DFT results

compound & symmetry & system & method & remark & max. atomic spin moment m_s [μB] \\
\hline
FeN₄ & P-1 & - & DFT-HSE06 & - & 0.001 \\
Co2P2O7 & C2/m & - & rev-vdW-DF2+U & - & 2.782 \\
Ca2ZrMnO6 & Fm-3m & - & PBEsol+U & not the ground state & 2.926 \\
OsHCl6 & C2/m & at 2 GPa & r²SCAN0 & - & 2.109 \\
AuO2F6 & P-1 & at 1 GPa & r²SCAN+rVV10 & - & 0.336 \\
Li₂MnSnSe₄ & I-4 & -3% (001) biaxial strain & SCAN & - & 4.382 \\
CaCoF₆ & R-3m & using the BaCoF₆ cell parameters & DFT-r2SCAN & - & 3.472 \\
CaMnSn & P4/nmm & - & DFT-r2SCAN & - & 4.251 \\